Computed values

Ge50Te20Se30 glass (at.%) by r2SCAN+rVV10 (remark: a learned potential made the glass; its conductivities tend to be high) → Cahill-Pohl lower limit to the thermal conductivity at 300 K 0.34 W/mK, high-temperature limit of the Cahill-Pohl minimum thermal conductivity 0.34 W/mK, longitudinal speed of sound 2.71 km/s, transverse sound velocity vt 1.50 km/s
Ge27S73 glass by r2SCAN+rVV10 (remark: a learned potential made the glass; its conductivities tend to be high) → Cahill-Pohl lower limit to the thermal conductivity at 300 K 0.29 W/mK, high-temperature limit of the Cahill-Pohl minimum thermal conductivity 0.30 W/mK, longitudinal speed of sound 2.36 km/s, transverse sound velocity vt 1.33 km/s
(SiO2)0.717(ZnO)0.196(Al2O3)0.087 glass by r2SCAN+rVV10 (remark: a learned potential made the glass) → Cahill-Pohl lower limit to the thermal conductivity at 300 K 1.0 W/mK, high-temperature limit of the Cahill-Pohl minimum thermal conductivity 1.2 W/mK, longitudinal speed of sound 5.57 km/s, transverse sound velocity vt 3.30 km/s
Sn15Ge35As15Te35 glass by r2SCAN+rVV10 (remark: a learned potential made the glass; its conductivities tend to be high) → Cahill-Pohl lower limit to the thermal conductivity at 300 K 0.33 W/mK, high-temperature limit of the Cahill-Pohl minimum thermal conductivity 0.34 W/mK, longitudinal speed of sound 2.77 km/s, transverse sound velocity vt 1.51 km/s
B26C65N9 glass (ρ = 2.382 g/cm³) by r2SCAN+rVV10 (remark: a learned potential made the glass) → Cahill-Pohl lower limit to the thermal conductivity at 300 K 1.8 W/mK, high-temperature limit of the Cahill-Pohl minimum thermal conductivity 3.6 W/mK, longitudinal speed of sound 12.5 km/s, transverse sound velocity vt 7.09 km/s
(Ta2O5)0.379(SiO2)0.621 glass by r2SCAN+rVV10 (remark: a learned potential made the glass) → Cahill-Pohl lower limit to the thermal conductivity at 300 K 0.79 W/mK, high-temperature limit of the Cahill-Pohl minimum thermal conductivity 0.85 W/mK, longitudinal speed of sound 4.12 km/s, transverse sound velocity vt 2.45 km/s
Si60H30C10 glass (ρ = 1.992 g/cm³) by r2SCAN+rVV10 (remark: a learned potential made the glass; the alloy has partly unmixed) → Cahill-Pohl lower limit to the thermal conductivity at 300 K 1.1 W/mK, high-temperature limit of the Cahill-Pohl minimum thermal conductivity 1.3 W/mK, longitudinal speed of sound 6.81 km/s, transverse sound velocity vt 3.94 km/s
In14Sn8Se78 glass by r2SCAN+rVV10 (remark: a learned potential made the glass; its conductivities tend to be high) → Cahill-Pohl lower limit to the thermal conductivity at 300 K 0.28 W/mK, high-temperature limit of the Cahill-Pohl minimum thermal conductivity 0.29 W/mK, longitudinal speed of sound 2.37 km/s, transverse sound velocity vt 1.28 km/s
(ZrO2)0.606(Nb2O5)0.212(TiO2)0.182 glass by r2SCAN+rVV10 (remark: a learned potential made the glass) → Cahill-Pohl lower limit to the thermal conductivity at 300 K 1.0 W/mK, high-temperature limit of the Cahill-Pohl minimum thermal conductivity 1.2 W/mK, longitudinal speed of sound 5.60 km/s, transverse sound velocity vt 2.95 km/s
(SnO2)0.419(In2O3)0.203(Ga2O3)0.149(WO3)0.23 glass by r2SCAN+rVV10 (remark: a learned potential made the glass) → Cahill-Pohl lower limit to the thermal conductivity at 300 K 0.85 W/mK, high-temperature limit of the Cahill-Pohl minimum thermal conductivity 0.94 W/mK, longitudinal speed of sound 4.59 km/s, transverse sound velocity vt 2.40 km/s
amorphous Ti68Bi32 oxide by r2SCAN+rVV10 (remark: a learned potential made the glass) → Cahill-Pohl lower limit to the thermal conductivity at 300 K 0.85 W/mK, high-temperature limit of the Cahill-Pohl minimum thermal conductivity 0.93 W/mK, longitudinal speed of sound 4.41 km/s, transverse sound velocity vt 2.41 km/s
Ge20Si16Sb7Se57 glass by r2SCAN+rVV10 (remark: a learned potential made the glass; its conductivities tend to be high) → Cahill-Pohl lower limit to the thermal conductivity at 300 K 0.31 W/mK, high-temperature limit of the Cahill-Pohl minimum thermal conductivity 0.31 W/mK, longitudinal speed of sound 2.52 km/s, transverse sound velocity vt 1.38 km/s
C79H21 glass (at.%, ρ = 2.713 g/cm³) by r2SCAN+rVV10 (remark: a learned potential made the glass; the glass is under strong stress) → Cahill-Pohl lower limit to the thermal conductivity at 300 K 2.0 W/mK, high-temperature limit of the Cahill-Pohl minimum thermal conductivity 5.3 W/mK, longitudinal speed of sound 14.4 km/s, transverse sound velocity vt 8.57 km/s
amorphous Sn74Si10Al9W7 oxide by r2SCAN+rVV10 (remark: a learned potential made the glass) → Cahill-Pohl lower limit to the thermal conductivity at 300 K 0.93 W/mK, high-temperature limit of the Cahill-Pohl minimum thermal conductivity 1.0 W/mK, longitudinal speed of sound 5.02 km/s, transverse sound velocity vt 2.69 km/s
(Ta2O5)0.577(ZrO2)0.293(Al2O3)0.049(SiO2)0.081 glass by r2SCAN+rVV10 (remark: a learned potential made the glass) → Cahill-Pohl lower limit to the thermal conductivity at 300 K 0.82 W/mK, high-temperature limit of the Cahill-Pohl minimum thermal conductivity 0.90 W/mK, longitudinal speed of sound 4.39 km/s, transverse sound velocity vt 2.41 km/s
(In2O3)0.407(Al2O3)0.22(SnO2)0.374 glass by r2SCAN+rVV10 (remark: a learned potential made the glass) → Cahill-Pohl lower limit to the thermal conductivity at 300 K 0.98 W/mK, high-temperature limit of the Cahill-Pohl minimum thermal conductivity 1.1 W/mK, longitudinal speed of sound 5.37 km/s, transverse sound velocity vt 2.71 km/s